DFT results

Crystal, Symmetry, Theory, Density of states within about 0.4 eV of the Fermi level [states/eV per atom]
La3Pd4Zn4, #12, DFT (PBEsol), 0.547